First-principles data

r²SCAN predicts that AgLaY2 (space group P4/mmm) has a small-sphere absorption in water over the 400–700 nm range of 21 μm²/μm³ and a small-sphere absorption in water over the 700–1350 nm range of 5.1 μm²/μm³. r²SCAN predicts that PdRhSn2Sr (space group P4/nmm) has a small-sphere absorption in water over the 400–700 nm range of 29 μm²/μm³ and a small-sphere absorption in water over the 700–1350 nm range of 4.9 μm²/μm³. r²SCAN gives CoGaGeRu (space group F-43m) a small-sphere absorption in water over the 400–700 nm range of 16 μm²/μm³ and a small-sphere absorption in water over the 700–1350 nm range of 5.2 μm²/μm³. r²SCAN gives Al4Co3Ni (space group P4/mmm) a small-sphere absorption in water over the 400–700 nm range of 20 μm²/μm³ and a small-sphere absorption in water over the 700–1350 nm range of 8.2 μm²/μm³.